At the LDA level, a Hf atom occupying an Y lattice site (Hf_Y) in CrB-type SiY (1 in 16) (remark: doubtful: it includes the strain energy of another functional's geometry) shows a substitution energy E_sub of 0.6 eV. According to LDA, neutral In on the Ga site (In_Ga) (site 2 of 3) in monoclinic Sc2In3Ga3N8 (scandium indium gallium nitride) (space group Cm) (32-atom cell, from the pure elements) (remark: doubtful: it includes the strain energy of another functional's geometry) has an E_form of 0.9 eV. According to HSE06, a (110) slab of cubic KTlCl2 (potassium thallium chloride) (space group Fm-3m) (8.0 Å film) has an electron affinity χ of 2.0 eV. According to MACE-MPA-0 (machine-learned potential), a neutral missing vanadium atom (Va_V) (6-fold site) in orthorhombic V3Ni4Si4 (vanadium nickel silicide) (space group Immm) (33-atom cell, from the pure elements) has an E_form of 1.7 eV. At the GGA-PBEsol level, the (100) surface of CaIrB (space group C2/m) (7.0 Å film) shows an electron work function of 4.2 eV. According to PET-OMAD-S (machine-learned potential), the (0001) surface of Mg3Zr4 (space group P63/m) (7.5 Å film) has a surface energy of 1.3 J/m². At the HISS level, Ga3NPSb (space group C2) shows an average DOS within approximately ±0.4 eV of the Fermi level of 0.071 states/eV per atom. At the rev-vdW-DF2 level, a sheet of WVS4 (space group Cm) (1 layer) shows a calculated E_gap of 0.0 eV. At the LDA level, an isolated sheet of monoclinic AuI (gold iodide) (space group C2/m) (4 layers) shows an electron affinity χ of 3.5 eV. According to r²SCAN, a (100) slab of tetragonal PuOs2Si2 (plutonium osmium silicide) (space group I4/mmm) (4.1 Å film) (remark: doubtful) has an electron work function of 4.4 eV. According to HSE06, monoclinic MgHgS2 (magnesium mercury sulfide) (space group Cm) has a calculated E_gap of 2.0 eV. According to LDA, P substituting for O in LaOH (space group F-43m) (1 in 8) (remark: doubtful: the moment doesn't fit the electron count, so bands are partly filled on this k-mesh) has a total magnetization of the cell of 0.895 Bohr magnetons and a maximum atom-resolved spin moment of 0.329 Bohr magnetons. According to MACE-MPA-0 (machine-learned potential), a neutral Ge vacancy in Cr4InGeC2 (space group P-6m2) (32-atom cell, from the pure elements) has an E_form of 1.3 eV. According to PET-MAD-S 1.6 (machine-learned potential), neutral vanadium on the Mo site in rhombohedral TaVMoC2 (tantalum vanadium molybdenum carbide) (space group R3m) (35-atom cell, from the pure elements) has an E_form of -0.7 eV. According to HSE06, a (010) slab of orthorhombic CdPb2Se2Te (space group Immm) (12.1 Å film) (remark: doubtful: this k-mesh is coarse for a metal) has an IP of 4.6 eV. At the HSE06 level, orthorhombic NpSb2 (neptunium antimonide) (space group Cmce) shows an average DOS within approximately ±0.4 eV of the Fermi level of 0.326 states/eV per atom, a spin polarisation of the electronic states near the Fermi level of 26.19 % and a maximum atom-resolved spin moment of 3.692 Bohr magnetons. In the lab, it shows an ordered moment of 1.9 μB (LaSb2 type, for Np).